First-principles data

r2SCAN run on YIn₂N₃ (P3m1, trigonal) (remark: the magnetic order is undecided) finished: highest magnetic moment on any atom = 0.23 μB, μ0M = 0.00 T, unsigned degree of spin polarisation at EF = 61 %, magnetic energy difference ΔE = E_other − EFM (lowest-energy other order) = 4 meV per magnetic atom
r2SCAN+rVV10 run on PbZr₃O₂ (P4̄m2, tetragonal) (remark: the magnetic order is undecided) finished: highest magnetic moment on any atom = 0.57 μB, μ0M = 0.02 T, unsigned degree of spin polarisation at EF = 13 %, magnetic energy difference ΔE = E_other − EFM (lowest-energy other order) = 0.0 meV per magnetic atom
r2SCAN run on Ga₂V₄S₇ (R3m, rhombohedral) finished: highest magnetic moment on any atom = 2.26 μB, μ0M = 0.00 T, magnetic energy difference ΔE = E_other − EFM (lowest-energy other order) = -259 meV per magnetic atom
r2SCAN run on V₂Mn (I4/mmm, tetragonal) (remark: the magnetic order is undecided) finished: highest magnetic moment on any atom = 1.21 μB, μ0M = 0.00 T, unsigned degree of spin polarisation at EF = 0.00 %, magnetic energy difference ΔE = E_other − EFM (lowest-energy other order) = -2 meV per magnetic atom
r2SCAN run on MnSi₂B₁₂ (Pnma, orthorhombic) finished: highest magnetic moment on any atom = 3.94 μB, μ0M = 0.00 T, magnetic energy difference ΔE = E_other − EFM (lowest-energy other order) = -50 meV per magnetic atom
r2SCAN run on K₃Cu₈Co₂S₈ (I4/mmm, tetragonal) (remark: the magnetic order is undecided) finished: highest magnetic moment on any atom = 2.22 μB, μ0M = 0.16 T, unsigned degree of spin polarisation at EF = 21 %, magnetic energy difference ΔE = E_other − EFM (lowest-energy other order) = 0.6 meV per magnetic atom
r2SCAN run on TiNb₄Te₈ (P6₃/mmc, hexagonal) (remark: the magnetic order is undecided) finished: highest magnetic moment on any atom = 0.90 μB, μ0M = 0.00 T, unsigned degree of spin polarisation at EF = 0.00 %
r2SCAN run on CeNiAl₄ (Cmcm, orthorhombic) finished: highest magnetic moment on any atom = 0.79 μB, μ0M = 0.00 T, unsigned degree of spin polarisation at EF = 0.00 %, magnetic energy difference ΔE = E_other − EFM (lowest-energy other order) = -12 meV per magnetic atom